When substitutional Ru on the W site in amorphous W₂C (unweighted average over sites) is calculated with PBEsol on r2SCAN geometries (remark: not checked against measurements; a learned potential made the glass), the substitution energy with bulk Ru and bulk W as reference states is 0.19 eV.

We ran BEEF-vdW on rescaled rev-vdW-DF2 geometries on one magnesium atom incorporated on the tantalum sublattice of TaSi₂ at 1.2 Å below the silicon-terminated (10-12) face (magnesium relaxes away from the ideal site) (remark: the same calculation in rev-vdW-DF2 missed its lab check on pure metals) and found that its substitutional formation energy E_form (Mg supplied by solid magnesium, Ta removed to solid tantalum) is 0.99 eV and its solute segregation energy (zero at the corresponding site 4.2 Å deep, negative where this site is more stable) is -1.92 eV.

We ran r2SCAN+rVV10 on rescaled rev-vdW-DF2 geometries on the Cl_Mo defect 3.1 Å beneath the Si-terminated surface of tetragonal MoSi₂(112) (chlorine relaxes away from the ideal site) (remark: the same calculation in rev-vdW-DF2 missed its lab check on pure metals) and found that its energy to replace one molybdenum atom with chlorine, referred to gaseous HCl less half a molecule of H₂ and to solid molybdenum is 6.10 eV and its solute segregation energy (zero at the corresponding site 5.0 Å deep, negative where this site is more stable) is -1.04 eV.

We ran RPBE on rescaled rev-vdW-DF2 geometries on a single Sn impurity on a subsurface Co site 1.9 Å deep in ferromagnetic Co(0001) (remark: the same calculation in rev-vdW-DF2 missed its lab check on pure metals) and found that its substitution energy (Sn taken from solid α-Sn, Co returned to ferromagnetic solid Co) is 1.07 eV and its solute segregation energy (zero at the corresponding site 4.0 Å deep, negative where this site is more stable) is 0.22 eV.

We ran BEEF-vdW on rescaled rev-vdW-DF2 geometries on a single Br_Si defect 5.1 Å beneath the Si-terminated PtSi(011) surface (lattice parameters b < a < c) (remark: the same calculation in rev-vdW-DF2 missed its lab check on pure metals) and found that its energy to replace one silicon atom with bromine, referred to gaseous HBr less half a molecule of H₂ and to solid silicon is 3.19 eV.

When Ni/Si-terminated NiSi(010) with one Si atom in the outermost plane replaced by Cu (lattice parameters b < a < c) is calculated with r2SCAN+rVV10 on rescaled rev-vdW-DF2 geometries (remark: the same calculation in rev-vdW-DF2 missed its lab check on pure metals), the substitutional formation energy E_form (Cu supplied by solid copper, Si removed to solid silicon) is 1.02 eV and the solute segregation energy (zero at the corresponding site 5.0 Å deep, negative where this site is more stable) is -0.29 eV.

When one aluminum atom incorporated on the zirconium sublattice of ZrSi₂ at 4.3 Å below the silicon-terminated (021) face (axes c < a < b) is calculated with rev-vdW-DF2 (remark: this method missed its lab check on pure metals), the substitutional formation energy E_form (Al supplied by solid aluminum, Zr removed to solid zirconium) is 3.92 eV.

When substitutional Cu on the Ni site in amorphous Ni₅₀Zr₅₀ (unweighted average over sites) is calculated with r²SCAN (remark: not checked against measurements; a learned potential made the glass; only 2 sites gave a value), the substitution energy with bulk Cu and bulk Ni as reference states is 0.67 eV.

We ran rev-vdW-DF2 on Mo in place of one Cu atom in the top plane of the Cu(111) surface (remark: this method missed its lab check on pure metals; magnetic, but relaxed without spin) and found that its substitutional formation energy E_form (Mo supplied by solid molybdenum, Cu removed to solid copper) is 2.29 eV and its solute segregation energy (zero at the corresponding site 4.1 Å deep, negative where this site is more stable) is 0.44 eV.

We ran rev-vdW-DF2 on Cl in place of one Rh atom 2.3 Å below the Al/Rh-terminated RhAl(110) surface (remark: this method missed its lab check on pure metals; metastable, as the impurity lies over 1 eV lower away from the site) and found that its energy to replace one rhodium atom with chlorine, referred to gaseous HCl less half a molecule of H₂ and to solid rhodium is 4.22 eV and its solute segregation energy (zero at the corresponding site 4.3 Å deep, negative where this site is more stable) is -1.03 eV.

When a single Ta_Al defect 2.8 Å beneath the Al-terminated RuAl(100) surface is calculated with RPBE on rescaled rev-vdW-DF2 geometries (remark: the same calculation in rev-vdW-DF2 missed its lab check on pure metals), the substitutional formation energy E_form (Ta supplied by solid tantalum, Al removed to solid aluminum) is -0.28 eV and the solute segregation energy (zero at the corresponding site 5.8 Å deep, negative where this site is more stable) is 0.21 eV.

When Co in place of one Ir atom 4.4 Å below the Ir(111) surface is calculated with rev-vdW-DF2 (remark: this method missed its lab check on pure metals), the substitution energy E_sub (Co from FM bulk Co, Ir to bulk Ir) is 0.19 eV.

We ran RPBE on rescaled rev-vdW-DF2 geometries on a single fluorine solute atom on a substitutional site 5.2 Å below the (110) surface of rhodium (remark: the same calculation in rev-vdW-DF2 missed its lab check on pure metals) and found that its energy to replace one rhodium atom with fluorine, referred to gaseous HF less half a molecule of H₂ and to solid rhodium is 3.77 eV.

When Cu on Ta's site in amorphous Ta50N32O18 (mean over sites) is calculated with RPBE on r2SCAN geometries (remark: not checked against measurements; a learned potential made the glass), the substitution energy with bulk Cu and bulk Ta as reference states is 0.93 eV.

We ran r2SCAN+rVV10 on rescaled rev-vdW-DF2 geometries on Si-doped stepped Ru(10-15) (one dopant atom on the Ru site 0.8 Å below the surface) (remark: the same calculation in rev-vdW-DF2 missed its lab check on pure metals) and found that its substitutional formation energy E_form (Si supplied by solid silicon, Ru removed to solid ruthenium) is -1.67 eV and its solute segregation energy (zero at the corresponding site 3.9 Å deep, negative where this site is more stable) is -1.19 eV.

We ran rev-vdW-DF2 on one antimony atom incorporated on the nickel sublattice of NiSi₂ at 0.7 Å below the silicon-terminated (111) face (antimony relaxes away from the ideal site) (remark: this method missed its lab check on pure metals) and found that its Sb-for-Ni substitutional energy with μ(Sb) = E(SbH₃, gas) − (3/2)E(H₂, gas) and μ(Ni) = E(FM bulk Ni) per atom is -0.24 eV.

We ran RPBE on rescaled rev-vdW-DF2 geometries on the δ-Ni₂Si(100) slab in which one Ni atom 3.8 Å below the Ni-terminated surface is replaced by In (b < a < c setting, In relaxes off-site) (remark: the same calculation in rev-vdW-DF2 missed its lab check on pure metals; the clean slab may be magnetic; a host atom moved far off its site) and found that its In-for-Ni substitutional energy with μ(In) = E(InH₃, gas) − (3/2)E(H₂, gas) and μ(Ni) = E(FM bulk Ni) per atom is 0.91 eV.

We ran r2SCAN+rVV10 on rescaled rev-vdW-DF2 geometries on S in place of one Si atom in the top plane of the Si-terminated tetragonal WSi2(112) surface (S relaxes off the site) (remark: the same calculation in rev-vdW-DF2 missed its lab check on pure metals) and found that its substitution energy of S for Si (S referenced to gas-phase H₂S minus H₂, Si to solid Si) is -0.61 eV and its solute segregation energy (zero at the corresponding site 4.4 Å deep, negative where this site is more stable) is -1.82 eV.

When one Ge atom filling a single Ni vacancy 0.2 Å beneath the Al/Ni-terminated (110) facet of NiAl (germanium relaxes away from the ideal site) is calculated with BEEF-vdW on rescaled rev-vdW-DF2 geometries (remark: the same calculation in rev-vdW-DF2 missed its lab check on pure metals), the formation energy of substitutional Ge on the Ni site, referenced to solid Ge and ferromagnetic solid Ni is 0.57 eV and the solute segregation energy (zero at the corresponding site 4.2 Å deep, negative where this site is more stable) is -1.92 eV.

When a single In-for-Pd substitution in the uppermost atomic plane of Pd(111) is calculated with RPBE on rescaled rev-vdW-DF2 geometries (remark: the same calculation in rev-vdW-DF2 missed its lab check on pure metals), the ΔE for host + InH₃(g) → host with In in place of one Pd + 3/2 H₂(g) + Pd(s) is -3.83 eV and the solute segregation energy (zero at the corresponding site 4.5 Å deep, negative where this site is more stable) is -0.24 eV.

We ran rev-vdW-DF2 on one nickel atom incorporated on the cobalt sublattice of CoSi at 0.1 Å below the Co/Si-terminated (100) face (remark: this method missed its lab check on pure metals; the clean slab may be magnetic) and found that its substitution energy (Ni taken from ferromagnetic solid Ni, Co returned to ferromagnetic solid Co) is -0.32 eV.

When substitutional Mo on the Cu site in amorphous Cu₅₀Zr₅₀ (unweighted average over sites) is calculated with RPBE on r2SCAN geometries (remark: not checked against measurements; a learned potential made the glass), the substitution energy with bulk Mo and bulk Cu as reference states is 0.75 eV.

We ran r2SCAN+rVV10 on rescaled rev-vdW-DF2 geometries on Ta_Si in TiSi₂(111) (C54 phase, Si termination, depth 3.1 Å) (lattice parameters a < b < c) (remark: the same calculation in rev-vdW-DF2 missed its lab check on pure metals; the clean surface is partly reconstructed) and found that its substitutional formation energy E_form (Ta supplied by solid tantalum, Si removed to solid silicon) is 0.92 eV and its solute segregation energy (zero at the corresponding site 4.4 Å deep, negative where this site is more stable) is -0.61 eV.

When H substituting for one Al atom in the top layer of Al/Sc-terminated Al₃Sc(111) (H sits at the side of the vacancy, whose formation is included) is calculated with RPBE on rescaled rev-vdW-DF2 geometries (remark: the same calculation in rev-vdW-DF2 missed its lab check on pure metals; metastable, as the impurity lies lower away from the site), the substitution energy (H taken from gaseous ½ H2, Al returned to solid Al) is 0.79 eV and the solute segregation energy (zero at the corresponding site 4.9 Å deep, negative where this site is more stable) is -0.85 eV.

When one Cu atom filling a single Si vacancy 1.9 Å beneath the Co/Si-terminated (110) facet of CoSi₂ is calculated with rev-vdW-DF2 (remark: this method missed its lab check on pure metals), the substitutional formation energy E_form (Cu supplied by solid copper, Si removed to solid silicon) is 1.51 eV and the solute segregation energy (zero at the corresponding site 3.8 Å deep, negative where this site is more stable) is 0.13 eV.

We ran r²SCAN on B on W's site in amorphous W2N (mean over sites) (remark: not checked against measurements; a learned potential made the glass) and found that its substitution energy with bulk B and bulk W as reference states is 0.30 eV.

We ran RPBE on rescaled rev-vdW-DF2 geometries on a single P-for-Sc substitution in the terminating Sc plane of ScSi(010) (axes c < a < b, P relaxes off the site) (remark: the same calculation in rev-vdW-DF2 missed its lab check on pure metals; run without spin, though it may be magnetic; metastable, as the impurity lies over 1 eV lower away from the site) and found that its ΔE for host + PH₃(g) → host with P in place of one Sc + 3/2 H₂(g) + Sc(s) is 1.72 eV and its solute segregation energy (zero at the corresponding site 4.8 Å deep, negative where this site is more stable) is -1.26 eV.

When a single Cl_Si defect 4.1 Å beneath the Si-terminated NbSi₂(10-12) surface is calculated with rev-vdW-DF2 (remark: this method missed its lab check on pure metals), the energy to replace one silicon atom with chlorine, referred to gaseous HCl less half a molecule of H₂ and to solid silicon is 2.63 eV.

When substitutional V on the W site in amorphous W₂N (unweighted average over sites) is calculated with r²SCAN (remark: not checked against measurements; a learned potential made the glass), the substitution energy with bulk V and bulk W as reference states is -0.68 eV.

When a single titanium solute atom on a substitutional site 4.6 Å below the (100) surface of molybdenum is calculated with RPBE on rescaled rev-vdW-DF2 geometries (remark: the same calculation in rev-vdW-DF2 missed its lab check on pure metals), the substitutional formation energy E_form (Ti supplied by solid titanium, Mo removed to solid molybdenum) is -0.51 eV.

When a single nitrogen solute atom on a substitutional site 2.3 Å below the (111) surface of platinum (nitrogen relaxes away from the ideal site) is calculated with RPBE on rescaled rev-vdW-DF2 geometries (remark: the same calculation in rev-vdW-DF2 missed its lab check on pure metals; metastable, as the impurity lies over 1 eV lower away from the site), the ΔE for host + NH₃(g) → host with N in place of one Pt + 3/2 H₂(g) + Pt(s) is 3.29 eV and the solute segregation energy (zero at the corresponding site 4.6 Å deep, negative where this site is more stable) is -0.14 eV.

We ran RPBE on rescaled rev-vdW-DF2 geometries on In in place of one Si atom in the top plane of the Ru/Si-terminated CsCl-type RuSi(110) surface (remark: the same calculation in rev-vdW-DF2 missed its lab check on pure metals) and found that its ΔE for host + InH₃(g) → host with In in place of one Si + 3/2 H₂(g) + Si(s) is -1.66 eV and its solute segregation energy (zero at the corresponding site 4.2 Å deep, negative where this site is more stable) is -2.28 eV.